First-principles data

(HO)3Si-OSiH3 (g) / MP2 (Psi4) / Si-O bond energy: 6.487 eV / ΔE_rxn with atomic F: -0.765 eV
P for Ge in plane 3 (site 3, with 1 Ge and 3 Si as neighbours) at a contact of amorphous Ti0.50(Si,Ge)0.50 on Si0.5Ge0.5, sample 4 / r2SCAN (VASP, relaxed) / segregation energy with respect to a bulk site: -0.734 eV / shift in the Schottky barrier for electrons: -0.292 eV / volume increase due to the dopant: -1.11 Å³
Ga_Si at the a-Ti0.50Si0.50/Si contact (plane 2, site 1, 4 Si neighbours, sample 15) / PET-MAD (a learned potential, unrelaxed) / segregation energy with respect to a bulk site: -0.152 eV
S-for-Si substitution at plane 2, site 1 (4-fold coordinated by Si) in wide sample 3 of the a-Ti0.50Si0.50-on-Si contact / r2SCAN (VASP, relaxed) / segregation energy with respect to a bulk site: -1.61 eV / shift in the Schottky barrier for electrons: -0.062 eV / volume increase due to the dopant: 4.60 Å³
substitutional As on Si site 5 (7 Ti and 1 Si neighbors) in the film of the amorphous Ti0.50Si0.50/Si contact (sample 4) / PET-MAD (a learned potential, unrelaxed) / segregation energy with respect to a bulk site: -0.478 eV
O on Mo(110) exposed to 3 L O2 at 350 K / kinetic Monte Carlo on the mean of r2SCAN and BEEF-vdW / Θ(O): 0.30 ML
O–Si(IV)–O hopping pathway for nitrogen at the interface between Si(001) and SiO2 (structure B, around site no. 21, Si–O–Si bridges of 150° and 141°) / PET-MAD (a learned potential) / reaction energy of the hop: 0.745 eV / diffusion barrier: 2.04 eV
Sb_Si at the a-Ni0.50Si0.50/Si contact (plane 1, site 1, 4 Si neighbours, sample 3) / r2SCAN (VASP, relaxed) / segregation energy with respect to a bulk site: -1.11 eV / shift in the Schottky barrier for electrons: -0.302 eV / volume increase due to the dopant: 7.60 Å³
Ru (10-12) grain boundary with C at interstitial site 2 and substitutional S at the tight site / LDA (SIESTA, unrelaxed, minimal basis) / specific resistance: 0.5966 fΩ m²
oxygen on a monolayer of Al on Mo on Al(111) at -1% strain / PET-MAD (a learned potential) / Ead of O at 1/4 ML coverage: -5.43 eV / differential O adsorption energy from 1/4 to 1/2 ML: -5.35 eV / incremental adsorption energy of O from 1/2 to 1 ML coverage: -6.27 eV / frequency of the oxygen vibration normal to the surface at 1/4 ML coverage: 382 1/cm
insertion of AlF into the H3Ge–OH bond / CCSD(T) (PySCF, jul-cc-pV(D+d)Z) / binding energy Eb of the complex: 42.84 kJ mol⁻¹ / insertion barrier height: 19.59 kJ mol⁻¹ / energy of reaction: -175.94 kJ mol⁻¹
a-Pt0.50Si0.50/Si contact sample 3 with B at interstitial site 1 of the amorphous film (2-fold coordinated by platinum) / a tunnelling model on r2SCAN (VASP, relaxed) / log₁₀(ρc in Ω·cm²): -9.23
Cs hop along O–Al–O (Al for Si⁴⁺, a-SiO2, model A, around site 79, θ(Si–O–Si) = 137°, 138°) / r2SCAN (CP2K, relaxed, mesh: 1) / E_f (relative to the atom in c-Si): -11.6 eV / reaction energy of the hop: 0.231 eV
oxygen on Re(0001) at +3% strain / BEEF-vdW (VASP, free layers: 2, layers: 4) / Ead of O at 1/4 ML coverage: -3.60 eV / differential O adsorption energy from 1/4 to 1/2 ML: -3.49 eV / work function change at 1/4 ML: 0.06 eV / frequency of the oxygen vibration normal to the surface at 1/4 ML coverage: 498 1/cm
a Σ5(210) grain boundary in Cu / PET-MAD (a learned potential, grain ang: 20, relaxed ang: 15) / grain boundary energy: 0.979 J/m^2 / excess volume: 0.341 Å
substitutional antimony impurity at the a-Ti0.50(Si,Ge)0.50-on-Si0.5Ge0.5 contact (sample 7, atomic plane 3, Si site 1, first shell of 3 Ge and 1 Si) / r2SCAN (VASP, relaxed) / segregation energy with respect to a bulk site: -0.516 eV / shift in the Schottky barrier for electrons: -0.862 eV / volume increase due to the dopant: 8.99 Å³
2-fold supercell of the copper Σ9(221) boundary with sulfur replacing the host atom at the spacious site / r2SCAN (our DFT code, relaxing) / grain boundary segregation energy per defect: -0.627 eV / excess volume: 0.617 Å
(10-13) grain boundary in Ru with a vacancy at the loose site in a 2-fold supercell / PET-MAD (a learned potential) / grain boundary segregation energy per defect: 0.364 eV / grain boundary energy: 1.56 J/m^2 / excess volume: 0.389 Å
H(H3C)2Si-OCH2F splitting off CH2O / MP2 (Psi4) / reaction barrier: 1.522 eV / ΔE_rxn: 0.008 eV
In for Si in plane 4 (site 1, with 2 Ge and 2 Si as neighbours) at a contact of amorphous Ti0.50(Si,Ge)0.50 on Si0.5Ge0.5, sample 17 / r2SCAN (VASP, relaxed, k points: 6, spin orbit: False) / segregation energy with respect to a bulk site: -0.341 eV / shift in the Schottky barrier for electrons: 0.455 eV / volume increase due to the dopant: 6.92 Å³
substitutional Se at Ge site 17, coordinated by 5 Ti, 1 Ge and 3 Si, on the film side of the a-Ti0.50(Si,Ge)0.50/Si0.5Ge0.5 interface (wide sample 3) / r2SCAN (VASP, unrelaxed) / segregation energy with respect to a bulk site: -2.32 eV / shift in the Schottky barrier for electrons: -0.00612 eV
Sn substituting for Si in the film (site 10, 4 Ti and 3 Si neighbors) of the amorphous Ti0.50Si0.50/Si contact (wide sample 10) / a tunnelling model on r2SCAN (VASP, relaxed) / log₁₀(ρc in Ω·cm²): -9.16
atomic oxygen on the Ni monolayer supported on Pd(111) at a strain of -4% / PET-MAD (a learned potential) / Ead of O at 1/4 ML coverage: -4.33 eV / differential O adsorption energy from 1/4 to 1/2 ML: -3.61 eV / incremental adsorption energy of O from 1/2 to 1 ML coverage: -2.06 eV / frequency of the oxygen vibration normal to the surface at 1/4 ML coverage: 460 1/cm
chemisorbed O on 1 ML Tc/Ru(0001) / r2SCAN (our DFT code) / Ead of O at 1/4 ML coverage: -3.72 eV / differential O adsorption energy from 1/4 to 1/2 ML: -3.47 eV / incremental adsorption energy of O from 1/2 to 1 ML coverage: -2.95 eV / work function change at 1/4 ML: 0.10 eV / frequency of the oxygen vibration normal to the surface at 1/4 ML coverage: 523 1/cm